First-principles data

Formula & Space group & Method & Remark & ΔH$_{mix}$ relative to CaAl$_{2}$ (Fd$\bar{3}$m) and CaLi$_{2}$ (Fd$\bar{3}$m) [meV per atom] \\
\hline
Ca4Li5Al3 & P2/m & PBEsol & doubtful & -7.308 \\